According to hybrid DFT (HSE06), Hf4CO (space group I4_1md) has an energy of formation of -1.24 eV per atom. According to DFT (LDA), Li2TaO3 (space group C2/c) (remark: doubtful: it includes the strain energy of another functional's geometry) has an energy of formation of -2.75 eV per atom. According to hybrid DFT (HSE06), La2Cu2O5 (space group Pbam) (biaxial ε∥ = -2.4%, (001) plane) has a calculated band gap of 0.00 eV. At the DFT (r2SCAN) level, BaRhO6Br (space group P312) shows a hole mass (harmonic mean over directions) of 2.153 m_e, a shear modulus (Hill average) of 43.25 GPa, a Young's modulus (Hill average) of 113.7 GPa, an elastic constant C11 of 205.6 GPa and an elastic constant C12 of 101.0 GPa. At the HSE06+D3 level, C7H8Cl2O4 (space group C2) (pressure: 2 GPa) shows a longest distance from Cl to its first shell of neighbours of 1.747 Å and a change in volume of -11.72 %. According to hybrid DFT (HSE06), CuNiO2 (space group I4122) (+1% biaxial strain in the (100) plane) has a density of states within about 0.2 eV of the Fermi level of 0.356 states/eV per atom, an energy relative to the unstrained cell of 1.104 meV/atom and a mean in-plane stress, positive in tension of 2.029 GPa. According to DFT (LDA), Bi2GeN2O2 (space group P-3m1) has an energy of formation of -0.28 eV per atom. At the r²SCAN+rVV10 level, SnTe (space group Pnma) (uniaxial strain ∥ [010]: +1%) shows a lattice constant a of 12.28 Å, a lattice constant b of 4.470 Å, a lattice constant c of 4.729 Å, a density of 6.305 g/cm³, a mean distance to the nearest neighbour of 2.947 Å and a shortest distance from Te to its first shell of neighbours of 2.947 Å. Experimentally, unstrained SnTe (Fm-3m) has a density of 6.45 g/cm³ (298 K).